Relaxed structures from a DFT study of interstitial B near the interface of HfO2/SiO2 on Si(001) (model 2)

They can include metastable forms and reference structures, such as a clean host or a free molecule. Learned potentials proposed many of the starting structures, and made any amorphous part.

A periodic cell (BH4Hf33O130Si122, net moment 1 μB), relaxed in r2SCAN:
290
Lattice="10.8885 0 0 0 10.8885 0 -0.2638 -0.329 39.0348" pbc="T T T"
O 7.92 7.984 0.199
O 2.611 2.585 0.344
O 2.713 8.062 0.252
Si 7.282 1.62 0.637
Si 1.619 6.894 0.599
Si 8.982 9.183 0.556
Si 1.526 1.423 0.703
Si 8.911 3.433 0.713
Si 6.808 6.879 0.684
Si 3.819 9.19 0.721
Si 3.7 3.709 0.794
Si 10.738 8.025 1.729
Si 5.41 2.522 1.858
Si 10.723 2.527 1.938
Si 7.986 5.232 1.915
Si 2.628 10.726 2.009
Si 8.047 10.76 2.041
Si 2.579 5.309 2.068
Si 5.329 8.032 2.077
Si 9.425 6.635 3.196
Si 1.184 9.34 3.249
Si 4.041 1.198 3.303
Si 1.16 3.934 3.331
Si 6.649 3.914 3.324
Si 9.478 1.149 3.381
Si 3.985 6.627 3.399
Si 6.66 9.429 3.397
Si 2.618 2.57 4.627
Si 8.076 7.999 4.625
Si 8.057 2.55 4.657
Si 5.324 5.249 4.729
Si 10.724 5.308 4.673
Si 2.566 8.008 4.654
Si 10.804 10.675 4.716
Si 5.304 10.751 4.755
Si 1.287 1.187 6.015
Si 9.39 3.922 6.034
Si 1.229 6.643 6.027
Si 6.712 6.639 6.017
Si 3.924 9.356 6.048
Si 6.703 1.217 6.057
Si 3.946 3.905 6.063
Si 9.413 9.334 6.051
Si 5.343 2.567 7.416
Si 10.791 2.55 7.357
Si 2.589 5.29 7.398
Si 8.044 5.282 7.4
Si 5.319 7.986 7.372
Si 10.776 7.984 7.41
Si 2.6 10.724 7.418
Si 8.048 10.718 7.396
Si 3.986 1.187 8.748
Si 9.425 1.2 8.736
Si 1.239 3.913 8.745
Si 6.683 9.337 8.74
Si 6.698 3.938 8.785
Si 3.961 6.642 8.767
Si 9.41 6.627 8.76
Si 1.237 9.353 8.774
Si 2.632 2.563 10.08
Si 8.107 2.588 10.121
Si 5.324 5.29 10.139
Si 10.753 5.257 10.111
Si 2.611 8.01 10.148
Si 8.048 7.984 10.113
Si 5.334 10.701 10.093
Si 10.729 10.691 10.107
Si 1.24 1.185 11.366
Si 6.736 1.173 11.391
Si 3.986 3.898 11.484
Si 1.203 6.622 11.46
Si 6.706 6.638 11.502
Si 9.373 9.335 11.511
Si 3.994 9.377 11.509
Si 9.445 3.942 11.562
Si -0.004 2.519 12.809
Si 5.416 2.498 12.765
Si 2.577 5.272 12.792
Si 8.011 10.741 12.841
Si 2.562 10.775 12.767
Si 8.024 5.293 12.934
Si 10.718 7.945 12.865
Si 5.399 8.038 12.872
Si 9.47 1.182 14.118
Si 3.945 1.253 14.1
Si 3.983 6.627 14.095
Si 1.239 9.361 14.103
Si 1.346 3.848 14.235
Si 6.7 3.811 14.249
Si 6.647 9.48 14.328
Si 9.325 6.688 14.368
Si 4.934 4.902 15.327
Si 3.369 3.119 15.438
Si 10.515 4.923 15.387
Si 2.791 8.171 15.37
Si 10.629 10.541 15.447
Si 8.354 2.652 15.546
Si 4.859 10.542 15.547
Si 8.265 8.46 15.703
O 9.396 3.855 15.916
O 3.852 9.297 15.917
O 9.51 9.473 16.03
H 0.39 0.293 16.624
O 2.077 7.455 16.646
O 0.426 5.321 16.731
H 5.233 5.254 16.745
O 8.038 1.873 16.948
O 5.05 0.402 16.995
O 3.788 2.716 17.007
O 7.553 8.306 17.193
Si 1.182 6.46 17.528
Si 4.643 1.684 17.915
O 0.017 7.342 18.215
Si 7.598 1.442 18.449
O 2.136 5.614 18.537
O 7.553 10.693 18.522
O 6.079 2.059 18.616
Si 7.577 9.082 18.623
O 3.896 7.422 19.077
O 3.584 1.481 19.157
O 8.896 8.595 19.442
O 4.182 9.953 19.407
O 6.335 8.506 19.528
O 8.649 2.003 19.556
Si 10.348 7.888 19.614
Si 3.081 6.166 19.708
Si 4.758 8.528 19.88
Si 3.649 0.319 20.247
O 4.194 5.149 20.251
O 0.58 8.765 20.31
O 10.471 3.779 20.578
O 9.971 6.583 20.572
Si 9.655 2.368 20.811
O 6.803 5.764 20.78
O 2.033 6.549 20.916
O 2.243 -0.141 20.964
O -0.14 1.129 21.002
Si 5.428 5.09 21.295
O 4.248 8.353 21.431
O 4.602 0.683 21.484
O 5.582 3.539 21.687
Hf 8.272 6.685 21.705
Hf 1.977 8.492 21.721
Hf 0.261 5.219 21.825
O 7.005 10.471 21.783
Si 1.031 0.526 21.932
O 8.791 2.409 22.195
O 9.11 8.652 22.276
Si 5.681 0.204 22.547
O 6.818 7.927 22.624
Si 7.688 9.325 22.714
O 0.693 9.998 22.704
O 9.208 5.415 22.81
O 5.086 5.738 22.805
O 1.681 1.565 22.941
O 0.586 7.326 22.973
O 0.019 3.698 23.076
O 2.068 4.996 23.123
O 6.067 1.47 23.501
O 2.916 8.178 23.535
Hf 5.424 3.532 23.627
Hf 4.925 7.724 23.627
O 5.336 9.947 23.67
Hf 9.139 3.3 23.929
Hf 10.416 8.821 24.025
Hf 1.643 3.177 24.138
O 8.03 9.946 24.175
O 3.708 2.799 24.336
O 7.226 3.968 24.276
Hf 1.989 6.531 24.467
O 8.991 7.663 24.941
O -0.096 2.39 25.222
O 3.836 6.544 25.193
Hf 6.691 0.392 25.272
O 8.297 1.839 25.28
O 0.678 5.195 25.344
O 6.165 7.516 25.264
O 0.061 10.22 25.422
O 0.694 7.802 25.618
O 5.252 4.383 25.857
O 9.123 4.455 25.924
Hf 10.003 6.303 26.114
O 5.857 1.966 26.181
O 2.074 3.331 26.162
Hf 9.84 0.818 26.313
Hf 3.957 2.762 26.441
Hf 7.202 3.599 26.405
Hf 7.578 8.555 26.375
O 5.715 10.045 26.463
O 8.24 10.488 26.593
Hf 5.211 6.305 26.759
Hf 0.26 3.686 27.044
Hf 1.22 9.385 27.128
O 3.126 8.83 27.239
O 3.399 1.001 27.312
O 9.032 7.556 27.445
O 6.877 5.23 27.537
O 9.786 2.3 27.71
O 6.366 7.771 27.798
O 0.14 0.038 27.891
O -0.14 5.527 27.863
Hf 4.523 10.156 28.169
O 7.293 2.796 28.312
O 3.918 3.541 28.338
O 3.884 6.242 28.264
O 0.806 7.999 28.482
O 1.167 2.717 28.556
O 6.518 10.144 29.077
Hf 2.966 1.929 29.22
Hf 9.984 7.108 29.28
Hf 2.772 7.761 29.304
O 2.424 10.036 29.287
O 4.658 0.852 29.497
Hf 10.594 1.361 29.472
Hf 7.211 4.492 29.523
Hf 6.665 1.275 29.596
O 4.547 8.611 29.646
O 8.684 0.78 29.686
O 8.918 5.436 29.752
Hf 6.5 8.136 29.817
Hf 4.183 4.828 30.023
O 5.995 6.054 29.994
O 8.649 8.456 30.009
O 5.687 3.217 30.269
O 1.591 1.26 30.537
O 2.765 6.076 30.547
O 2.939 3.327 30.836
O 10.587 10.48 30.825
O -0.126 6.438 31.002
O 10.549 2.844 31.056
O 1.838 8.239 31.116
Hf 1.718 10.205 31.253
Hf 8.609 10.302 31.252
O 7.891 3.787 31.371
O 7.027 1.101 31.536
Hf 9.733 4.721 31.584
O 6.926 9.086 31.65
Hf 1.43 2.752 32.054
O 4.995 4.781 32.147
O 3.421 10.297 32.25
Hf 6.177 2.896 32.317
Hf 1.568 6.547 32.276
O 0.817 4.604 32.507
O 5.397 7.454 32.669
O 4.662 1.656 32.846
O 1.198 0.758 32.948
Si 6.324 8.703 33.117
Si 4.761 6.032 33.188
O 8.91 10.355 33.228
Si 4.364 0.142 33.32
O 9.001 5.43 33.264
O 3.191 6.248 33.381
O 0.596 7.628 33.61
O 5.59 10.025 33.672
O 6.576 3.344 34.187
O 7.525 8.387 34.166
O 1.502 2.685 34.391
Si 1.536 0.99 34.515
O 5.591 5.771 34.533
Si 8.607 9.557 34.61
Si 9.214 5.213 34.843
O 10.135 3.869 35.007
B 3.38 0.409 35.117
Si 0.057 7.678 35.117
Si 6.391 4.552 35.226
O 9.97 8.96 35.261
O 10.023 6.416 35.525
O 0.43 0.514 35.588
Si 0.736 3.629 35.551
O 7.858 5.041 35.69
O 1.6 4.946 35.759
O 7.92 10.424 35.814
O 1.346 7.574 36.129
O 3.749 0.357 36.308
O 5.489 4.237 36.526
Si 1.93 6.19 36.763
O 0.651 2.726 36.889
O 3.547 6.179 36.932
Si 0.089 1.205 37.029
O 9.387 1.174 37.226
Si 8.271 -0.006 37.322
Si 4.672 5.175 37.556
O 7.007 0.636 38.131
O 1.132 5.884 38.156
O 8.937 9.655 38.175
O 0.786 0.482 38.288
H 9.016 3.535 38.375
O 5.742 6.051 38.392
O 3.9 4.117 38.474
H 4.189 9.445 38.55

A periodic cell (BH4Hf33O130Si122, charge +1), relaxed in r2SCAN:
290
Lattice="10.8885 0 0 0 10.8885 0 -0.2638 -0.329 39.0348" pbc="T T T"
O 7.914 8.05 0.252
O 2.725 8.054 0.3
O 2.617 2.626 0.384
Si 7.317 1.676 0.642
Si 8.998 9.231 0.599
Si 8.931 3.487 0.742
Si 1.611 6.903 0.66
Si 1.534 1.467 0.785
Si 6.787 6.982 0.774
Si 3.801 9.205 0.788
Si 3.658 3.774 0.904
Si 10.74 8.062 1.772
Si 5.419 2.567 1.866
Si 7.973 5.283 1.93
Si 10.72 2.575 1.993
Si 2.626 10.758 2.071
Si 8.046 10.813 2.063
Si 2.537 5.347 2.184
Si 5.317 8.099 2.179
Si 9.41 6.679 3.229
Si 4.048 1.245 3.334
Si 6.647 3.954 3.346
Si 1.175 9.374 3.3
Si 9.468 1.191 3.421
Si 1.127 3.969 3.418
Si 3.972 6.671 3.471
Si 6.662 9.503 3.455
Si 2.612 2.603 4.671
Si 8.046 2.593 4.692
Si 10.688 5.354 4.73
Si 8.067 8.044 4.662
Si 2.551 8.051 4.712
Si 5.321 5.279 4.767
Si 10.79 10.712 4.756
Si 5.298 10.811 4.806
Si 1.278 1.219 6.053
Si 6.696 1.267 6.103
Si 3.939 3.939 6.102
Si 9.367 3.96 6.082
Si 1.212 6.68 6.072
Si 6.703 6.677 6.05
Si 3.916 9.402 6.088
Si 9.403 9.37 6.091
Si 10.778 2.584 7.39
Si 2.575 5.322 7.431
Si 8.023 5.319 7.441
Si 5.307 8.021 7.403
Si 8.035 10.753 7.431
Si 5.331 2.605 7.459
Si 10.762 8.019 7.451
Si 2.586 10.758 7.458
Si 3.974 1.22 8.783
Si 9.413 1.232 8.767
Si 1.226 3.944 8.776
Si 6.681 3.975 8.825
Si 3.947 6.676 8.796
Si 9.396 6.658 8.794
Si 1.225 9.384 8.809
Si 6.67 9.37 8.77
Si 2.616 2.592 10.108
Si 8.092 2.618 10.149
Si 10.739 5.285 10.14
Si 8.033 8.013 10.139
Si 5.318 10.728 10.122
Si 10.713 10.719 10.136
Si 5.302 5.322 10.17
Si 2.596 8.039 10.178
Si 1.226 1.21 11.39
Si 6.721 1.2 11.415
Si 3.966 3.926 11.51
Si 1.189 6.649 11.485
Si 6.69 6.666 11.523
Si 3.979 9.404 11.537
Si 9.358 9.361 11.536
Si 9.431 3.967 11.587
Si 2.543 -0.09 12.793
Si -0.02 2.539 12.829
Si 5.396 2.522 12.784
Si 2.557 5.295 12.817
Si 8.002 5.315 12.95
Si 10.703 7.968 12.887
Si 5.385 8.061 12.891
Si 7.995 10.763 12.861
Si 9.456 1.198 14.133
Si 3.928 1.276 14.12
Si 3.972 6.647 14.109
Si 1.22 9.384 14.129
Si 6.677 3.833 14.265
Si 1.327 3.866 14.254
Si 6.633 9.5 14.344
Si 9.307 6.704 14.378
Si 4.916 4.924 15.348
Si 10.48 4.928 15.393
Si 2.781 8.189 15.377
Si 8.326 2.663 15.548
Si 3.35 3.142 15.456
Si 10.608 10.56 15.472
Si 4.844 10.557 15.555
Si 8.252 8.471 15.707
O 9.365 3.863 15.937
O 3.837 9.315 15.938
O 9.487 9.491 16.056
H 0.361 0.311 16.655
O 0.389 5.327 16.739
O 2.078 7.453 16.653
H 5.215 5.275 16.768
O 7.996 1.865 16.94
O 5.04 0.414 17.007
O 3.776 2.737 17.029
O 7.542 8.292 17.201
Si 1.156 6.469 17.51
Si 4.626 1.694 17.92
O -0.007 7.372 18.182
Si 7.571 1.43 18.438
O 2.084 5.612 18.539
O 7.536 10.68 18.536
O 6.059 2.053 18.642
Si 7.558 9.069 18.623
O 3.878 7.396 19.077
O 3.558 1.468 19.155
O 4.162 9.927 19.393
O 8.639 1.99 19.534
O 6.319 8.487 19.534
O 8.859 8.56 19.471
Si 10.331 7.878 19.591
Si 3.055 6.142 19.691
Si 4.742 8.506 19.867
Si 3.635 0.296 20.227
O 4.158 5.108 20.223
O 0.561 8.741 20.309
O 9.974 6.551 20.533
O 10.483 3.737 20.561
O 6.772 5.724 20.735
Si 9.656 2.328 20.771
O 2.023 6.522 20.921
O 10.74 1.082 20.959
O 2.237 10.708 20.957
Si 5.399 5.052 21.253
O 4.233 8.333 21.424
O 4.591 0.659 21.465
Hf 8.247 6.66 21.626
O 5.549 3.503 21.657
Hf 1.971 8.471 21.697
Hf 0.249 5.196 21.776
O 7.01 10.459 21.781
Si 1.012 0.486 21.902
O 8.806 2.365 22.168
O 9.091 8.623 22.265
Si 5.672 0.189 22.523
O 6.799 7.894 22.579
O 9.171 5.385 22.74
Si 7.663 9.289 22.699
O 0.674 9.964 22.687
O 5.063 5.704 22.77
O 1.647 1.535 22.912
O 0.568 7.285 22.966
O 0.011 3.71 23.075
O 2.083 4.956 23.116
O 6.051 1.453 23.486
O 2.895 8.152 23.524
Hf 5.379 3.525 23.591
Hf 4.907 7.702 23.583
O 5.33 9.926 23.644
Hf 9.126 3.285 23.874
Hf 10.385 8.773 23.972
Hf 1.639 3.136 24.109
O 7.204 3.94 24.219
O 8 9.879 24.18
O 3.698 2.736 24.321
Hf 1.978 6.487 24.434
O 8.975 7.61 24.928
Hf 6.672 0.367 25.231
O 8.29 1.817 25.239
O -0.092 2.365 25.211
O 3.826 6.526 25.168
O 6.16 7.483 25.223
O 0.659 5.188 25.344
O 0.017 10.184 25.37
O 0.681 7.769 25.62
O 5.233 4.331 25.833
O 9.123 4.41 25.897
O 2.075 3.339 26.128
Hf 9.977 6.258 26.101
O 5.856 1.905 26.216
Hf 9.834 0.793 26.272
Hf 7.188 3.558 26.316
Hf 7.574 8.541 26.337
Hf 3.925 2.675 26.442
O 5.709 9.976 26.4
O 8.211 10.496 26.586
Hf 5.213 6.266 26.692
Hf 0.279 3.647 27.026
Hf 1.159 9.307 27.03
O 3.316 0.902 27.201
O 3.061 8.829 27.313
O 6.923 5.227 27.434
O 9.093 7.613 27.432
O 9.831 2.231 27.705
O 6.377 7.72 27.757
O 0.12 -0.058 27.867
O -0.147 5.508 27.863
Hf 4.542 10.123 28.099
O 7.43 2.797 28.211
O 3.888 6.192 28.218
O 3.843 3.437 28.323
O 1.203 2.623 28.514
O 0.873 8.045 28.564
O 6.56 10.06 28.998
O 4.802 0.934 29.191
Hf 2.923 1.723 29.215
Hf 10.026 7.115 29.251
Hf 2.82 7.664 29.296
Hf 6.761 1.205 29.378
Hf 10.615 1.295 29.447
Hf 7.255 4.527 29.367
O 2.618 10.37 29.413
O 4.548 8.591 29.606
O 8.735 0.687 29.77
O 8.916 5.508 29.765
Hf 6.497 8.098 29.781
O 5.986 6.015 29.931
Hf 4.172 4.701 29.954
O 5.768 3.224 30.062
O 8.639 8.396 30.052
O 2.747 5.988 30.486
O 1.472 1.279 30.578
O -0.206 10.316 30.844
O 3.001 3.181 30.862
O 10.547 2.866 31.015
O -0.038 6.471 30.966
O 7.973 3.73 31.2
O 2.137 8.301 31.226
Hf 8.693 10.139 31.237
O 6.803 1.047 31.343
Hf 1.862 10.28 31.314
Hf 9.796 4.739 31.542
O 6.823 9.031 31.673
Hf 6.399 2.871 32.013
O 3.635 0.192 32.087
Hf 1.416 2.726 32.056
O 5.057 4.622 32.053
Hf 1.633 6.539 32.275
O 0.842 4.597 32.468
O 5.463 7.233 32.827
O 1.185 0.698 32.986
Si 6.225 8.622 33.144
O 8.946 5.259 33.224
Si 4.8 5.781 33.197
O 8.861 10.3 33.212
O 3.23 6.042 33.337
Si 4.387 0.261 33.506
O 0.55 7.469 33.625
O 5.266 1.678 33.728
O 5.287 9.826 33.722
O 7.404 2.563 33.757
O 7.429 8.402 34.203
O 1.65 2.621 34.411
Si 1.718 0.926 34.499
B 6.285 2.414 34.475
O 5.539 5.221 34.501
Si 8.553 9.529 34.614
O 3.225 0.374 34.661
Si 9.153 4.998 34.806
O 10.222 3.761 34.934
Si -0.067 7.544 35.11
O 9.905 8.875 35.224
Si 0.806 3.564 35.541
Si 6.265 4.152 35.493
O 9.846 6.296 35.472
O 7.814 4.639 35.63
O 0.799 0.398 35.695
O 1.595 4.918 35.791
O 7.9 10.422 35.817
O 1.19 7.496 36.154
Si 1.869 6.169 36.807
O 0.73 2.674 36.881
O 5.488 4.308 36.877
O 3.493 6.248 36.923
Si 0.228 1.137 37.041
O 9.516 1.096 37.08
Si 8.336 0.004 37.313
Si 4.585 5.338 37.723
O 7.104 0.726 38.106
O 1.117 5.872 38.22
O 8.962 9.673 38.193
O 0.824 0.48 38.375
H 9.057 3.535 38.391
O 5.616 6.291 38.5
O 3.744 4.347 38.645
H 4.173 9.455 38.61

A periodic cell (BH4Hf33O130Si122, charge +1), relaxed in r2SCAN:
290
Lattice="10.8885 0 0 0 10.8885 0 -0.2638 -0.329 39.0348" pbc="T T T"
O 2.742 8.043 0.218
O 7.931 7.973 0.188
O 2.638 2.556 0.326
Si 7.315 1.612 0.63
Si 1.644 6.875 0.567
Si 9.003 9.163 0.551
Si 1.548 1.408 0.732
Si 8.94 3.424 0.707
Si 6.82 6.88 0.706
Si 3.832 9.17 0.727
Si 3.724 3.687 0.78
Si 10.765 8.005 1.712
Si 5.436 2.508 1.852
Si 10.745 2.522 1.946
Si 8.007 5.222 1.908
Si 2.604 5.298 2.046
Si 2.651 10.707 2.023
Si 8.073 10.749 2.03
Si 5.347 8.032 2.094
Si 9.448 6.625 3.188
Si 1.2 9.32 3.249
Si 4.067 1.187 3.305
Si 1.188 3.932 3.327
Si 6.671 3.902 3.319
Si 9.497 1.138 3.38
Si 4 6.614 3.395
Si 6.684 9.431 3.401
Si 2.641 2.563 4.624
Si 8.099 7.992 4.62
Si 8.076 2.541 4.656
Si 5.343 5.239 4.723
Si 10.746 5.303 4.67
Si 2.583 7.994 4.654
Si 10.822 10.663 4.714
Si 5.329 10.747 4.762
Si 1.306 1.179 6.01
Si 9.411 3.916 6.03
Si 1.246 6.636 6.031
Si 6.731 6.633 6.011
Si 3.943 9.348 6.045
Si 6.724 1.214 6.064
Si 3.967 3.898 6.062
Si 9.431 9.327 6.052
Si 10.81 2.543 7.355
Si 5.361 2.563 7.42
Si 2.607 5.282 7.398
Si 8.062 5.276 7.396
Si 5.338 7.978 7.369
Si 10.794 7.979 7.413
Si 2.618 10.717 7.415
Si 8.067 10.712 7.398
Si 4.003 1.182 8.748
Si 9.443 1.196 8.737
Si 1.256 3.907 8.744
Si 6.699 9.332 8.739
Si 6.716 3.937 8.786
Si 3.978 6.637 8.767
Si 9.426 6.621 8.759
Si 1.254 9.351 8.775
Si 2.648 2.558 10.081
Si 8.124 2.585 10.122
Si 5.34 5.287 10.14
Si 10.77 5.252 10.11
Si 2.627 8.007 10.149
Si 8.065 7.98 10.111
Si 5.35 10.696 10.093
Si 10.747 10.69 10.111
Si 1.255 1.186 11.373
Si 6.75 1.17 11.391
Si 3.999 3.895 11.485
Si 1.218 6.62 11.459
Si 6.721 6.638 11.502
Si 9.387 9.333 11.512
Si 4.009 9.376 11.511
Si 9.461 3.94 11.563
Si 0.011 2.522 12.817
Si 5.43 2.494 12.765
Si 2.591 5.271 12.793
Si 8.026 10.739 12.843
Si 2.577 10.772 12.771
Si 8.037 5.292 12.932
Si 10.732 7.942 12.866
Si 5.416 8.038 12.872
Si 9.483 1.18 14.12
Si 3.958 1.254 14.104
Si 4 6.626 14.092
Si 1.25 9.358 14.106
Si 6.712 3.811 14.246
Si 1.358 3.857 14.246
Si 6.657 9.483 14.332
Si 9.334 6.689 14.369
Si 4.949 4.902 15.326
Si 3.379 3.123 15.436
Si 10.521 4.928 15.399
Si 2.808 8.168 15.366
Si 8.363 2.653 15.542
Si 10.641 10.539 15.451
Si 4.867 10.543 15.554
Si 8.275 8.464 15.704
O 9.409 3.85 15.923
O 3.863 9.296 15.925
O 9.52 9.475 16.041
H 0.403 0.29 16.629
O 2.103 7.441 16.647
H 5.248 5.252 16.746
O 0.4 5.342 16.76
O 8.037 1.879 16.948
O 5.05 0.397 17.012
O 3.791 2.719 17.012
O 7.564 8.314 17.203
Si 1.177 6.483 17.528
Si 4.644 1.689 17.916
O 0.032 7.404 18.21
Si 7.598 1.454 18.445
O 7.569 10.705 18.542
O 6.077 2.062 18.628
O 2.101 5.646 18.578
Si 7.577 9.093 18.626
O 3.878 7.451 19.125
O 3.584 1.499 19.168
O 6.335 8.521 19.54
O 8.879 8.587 19.474
O 4.184 9.971 19.451
O 8.643 2.034 19.558
Si 10.354 7.917 19.611
Si 3.056 6.195 19.736
Si 4.765 8.548 19.912
Si 3.643 0.347 20.263
O 4.16 5.168 20.281
O 0.573 8.792 20.337
O 10.482 3.798 20.598
O 9.99 6.598 20.563
Si 9.651 2.391 20.802
O 6.775 5.811 20.772
O 2.236 -0.115 20.985
O 10.732 1.144 21
O 2.021 6.582 20.96
Si 5.415 5.121 21.294
O 4.579 0.715 21.518
O 4.274 8.375 21.476
O 5.581 3.571 21.688
Hf 8.264 6.734 21.662
Hf 1.963 8.531 21.746
O 6.998 10.5 21.75
Hf 0.253 5.26 21.814
Si 1.016 0.557 21.934
O 8.794 2.445 22.197
O 9.124 8.668 22.26
Si 5.701 0.252 22.536
O 6.837 7.978 22.649
Si 7.716 9.379 22.688
O 0.68 10.039 22.727
O 9.176 5.463 22.79
O 5.086 5.765 22.816
O 1.65 1.615 22.935
O 0.575 7.38 23.017
O 0.002 3.774 23.111
O 2.065 5.04 23.162
O 6.095 1.521 23.484
Hf 5.406 3.555 23.62
Hf 4.932 7.737 23.621
O 2.929 8.216 23.565
O 5.406 10.016 23.709
Hf 9.116 3.354 23.912
Hf 10.377 8.881 24.041
Hf 1.633 3.212 24.136
O 8.139 10.063 24.1
O 3.697 2.805 24.335
O 7.199 4.012 24.293
Hf 1.973 6.578 24.489
O 8.96 7.739 25.005
Hf 6.689 0.385 25.233
O -0.116 2.431 25.228
O 3.837 6.549 25.195
O 8.27 1.878 25.278
O 6.165 7.517 25.298
O 0.66 5.255 25.39
O 0.085 10.278 25.435
O 0.673 7.857 25.669
O 5.231 4.347 25.905
O 9.118 4.486 25.94
Hf 9.972 6.353 26.132
O 5.839 1.925 26.189
O 2.059 3.359 26.164
Hf 9.815 0.848 26.281
Hf 3.921 2.697 26.438
Hf 7.188 3.57 26.39
Hf 7.508 8.567 26.465
O 5.729 10.009 26.458
O 8.221 10.5 26.57
Hf 5.196 6.273 26.741
Hf 0.236 3.727 27.026
Hf 1.21 9.447 27.14
O 3.306 0.898 27.195
O 3.094 8.761 27.306
O 6.908 5.236 27.518
O 8.997 7.594 27.505
O 9.734 2.328 27.702
O 0.039 0.046 27.905
O -0.156 5.581 27.891
O 6.284 7.756 27.875
Hf 4.527 10.104 28.133
O 3.845 6.125 28.23
O 7.271 2.785 28.318
O 3.841 3.39 28.357
O 1.117 2.712 28.537
O 0.798 8.082 28.546
O 6.483 10.093 29.12
Hf 2.819 1.712 29.161
Hf 2.761 7.605 29.233
O 2.403 10.314 29.223
O 4.662 0.878 29.341
Hf 9.959 7.137 29.285
Hf 10.488 1.394 29.437
Hf 7.196 4.526 29.459
Hf 6.609 1.269 29.593
O 4.434 8.593 29.653
O 8.618 0.777 29.81
O 8.903 5.46 29.769
Hf 6.371 8.09 29.921
Hf 4.112 4.652 29.993
O 5.907 5.983 29.973
O 8.515 8.354 30.134
O 5.713 3.216 30.252
O 1.384 1.261 30.528
O 2.692 5.943 30.485
O 10.546 10.287 30.745
O 2.945 3.128 30.874
O 10.467 2.881 31.047
O -0.099 6.496 30.997
O 2.015 8.245 31.1
Hf 1.657 10.196 31.169
Hf 8.592 10.188 31.237
O 7.901 3.846 31.384
O 6.831 1.165 31.57
Hf 9.779 4.781 31.572
O 6.74 9.248 31.695
O 3.461 -0.199 31.996
Hf 1.348 2.699 32.042
O 4.967 4.674 32.147
Hf 6.356 2.999 32.255
Hf 1.614 6.555 32.251
O 0.852 4.603 32.467
O 5.523 7.307 32.485
O 1.04 0.643 32.885
Si 4.8 5.966 33.14
Si 6.215 8.646 33.112
O 8.884 10.317 33.203
O 9.035 5.425 33.258
O 3.255 6.297 33.33
Si 4.098 -0.074 33.437
O 4.861 1.455 33.567
O 0.627 7.643 33.567
O 5.146 9.661 33.804
O 7.437 8.41 34.142
O 6.634 3.356 34.184
O 1.486 2.519 34.347
Si 1.502 0.818 34.422
B 4.453 2.374 34.422
O 5.646 5.773 34.487
O 2.949 0.1 34.582
Si 8.579 9.524 34.593
Si 9.281 5.169 34.829
O 10.189 3.812 34.954
Si 0.091 7.653 35.082
Si 6.44 4.577 35.236
O 9.942 8.896 35.211
Si 0.787 3.538 35.515
O 10.101 6.365 35.493
O 0.589 0.364 35.644
O 1.637 4.868 35.716
O 7.922 5.032 35.671
O 7.907 10.394 35.795
O 1.391 7.526 36.07
O 5.592 4.283 36.559
Si 1.955 6.131 36.721
O 0.699 2.643 36.849
O 3.57 6.133 36.884
Si 0.152 1.123 37.03
O 9.444 1.108 37.139
Si 8.298 -0.034 37.306
Si 4.693 5.168 37.57
O 7.048 0.641 38.103
O 1.158 5.858 38.117
O 8.953 9.625 38.152
O 0.812 0.438 38.32
H 9.05 3.499 38.359
O 3.922 4.069 38.437
O 5.708 6.076 38.429
H 4.208 9.438 38.558
